According to BEEF-vdW on rev-vdW-DF2 geometries, an ordered monolayer of the thiol C12H23F3S (R-SH → RS* + H*, R = 12,12,12-trifluorododecyl, H* on a surface anion) on unmodified HfO2(001) in the monoclinic phase (remark: not checked against measurements; a small difference, which magnifies errors; at one density or more, includes a rearrangement of the surface) has a differential reaction energy per molecule from 2.53 to 3.79 molecules/nm² (negative = favorable) of -0.8 eV.
According to HSE06-D3(BJ)//r2SCAN+rVV10, an inhibitor layer of phenylphosphonic acid (bound by PhPO3H2 + OH* → PC6H6O3* + H2O) on methyl-terminated amorphous SiO2 with residual OH (2.8 Si-CH3 and 1.4 OH per nm²), a model of SiOCH (1.45 nm² supercell) (remark: r2SCAN+rVV10 missed its lab check on layers' densities and losses; another form might fill its gaps; one patch of a glass that a learned potential made; the slab may have a lower form; this layer may not form) has a differential reaction energy per molecule between coverages of 0 and 0.7 nm⁻² of -0.73 eV and a differential reaction energy per molecule between coverages of 0.7 and 1.4 nm⁻² of 0.29 eV.
According to BEEF-vdW on rev-vdW-DF2 geometries, an ordered monolayer of the thiol C6H5F9S (R-SH → RS* + ½ H2, R = 1H,1H,2H,2H-perfluorohexyl) on (111) face of bare copper (remark: not checked against measurements; without the metal adatoms that real thiolates bind; a small difference, which magnifies errors) has a differential reaction energy per molecule from 2.60 to 3.04 molecules/nm² (negative = favorable) of -2.1 eV and a differential reaction energy per molecule from 3.04 to 3.64 molecules/nm² (negative = favorable) of -1.2 eV.
At the ωB97M-V//r2SCAN+rVV10 level, an inhibitor layer of ethanol (bound by EtOH + OH* → C2H5O* + H2O) on amorphous Al2O3 surface with an OH density of 7.2 nm⁻² (1.11 nm² supercell) (remark: r2SCAN+rVV10 missed its lab check on layers' densities and losses; one patch of a glass that a learned potential made; the slab has a lower form) shows a differential reaction energy per molecule between coverages of 5.4 and 6.3 nm⁻² of 0.28 eV.
At the rev-vdW-DF2//r2SCAN+rVV10 level, an inhibitor layer of acetic acid (bound by AcOH → C2H3O2* + ½ H2) on bare W(110) (1.48 nm² cell) (remark: r2SCAN+rVV10 missed its lab check on layers' densities and losses) shows a differential reaction energy per molecule between coverages of 0 and 0.7 nm⁻² of -2.10 eV, a differential reaction energy per molecule between coverages of 0.7 and 1.3 nm⁻² of -2.14 eV, a differential reaction energy per molecule between coverages of 1.3 and 2.7 nm⁻² of -2.15 eV, a differential reaction energy per molecule between coverages of 2.7 and 3.4 nm⁻² of -2.21 eV, a differential reaction energy per molecule between coverages of 3.4 and 4 nm⁻² of -2.29 eV and a differential reaction energy per molecule between coverages of 4 and 4.7 nm⁻² of -2.20 eV.
At the rev-vdW-DF2//r2SCAN+rVV10 level, an inhibitor layer of 1-octanethiol (bound by OctSH → C8H17S* + ½ H2) on bare ruthenium(0001) (1.57 nm² supercell) (remark: r2SCAN+rVV10 missed its lab check on layers' densities and losses) shows a differential reaction energy per molecule between coverages of 3.8 and 4.4 nm⁻² of -2.63 eV, a differential reaction energy per molecule between coverages of 4.4 and 5.1 nm⁻² of -1.98 eV, a differential reaction energy per molecule between coverages of 5.1 and 5.7 nm⁻² of -2.26 eV and a differential reaction energy per molecule between coverages of 5.7 and 6.3 nm⁻² of 0.97 eV.
According to r2SCAN+rVV10, an inhibitor layer of (dimethylamino)trimethylsilane (bound by SiMe3(NMe2) → SiC5H14N* + ½ H2) on TiN(100) (clean surface) (1.78 nm² supercell) (remark: this method missed its lab check on layers' densities and losses; its electronic state is in doubt; this layer may not form) has a differential reaction energy per molecule between coverages of 0 and 0.6 nm⁻² of -0.99 eV, a differential reaction energy per molecule between coverages of 0.6 and 1.1 nm⁻² of -1.11 eV, a differential reaction energy per molecule between coverages of 1.1 and 1.7 nm⁻² of -0.98 eV, a differential reaction energy per molecule between coverages of 1.7 and 2.2 nm⁻² of -0.88 eV and a differential reaction energy per molecule between coverages of 2.2 and 2.8 nm⁻² of 1.55 eV.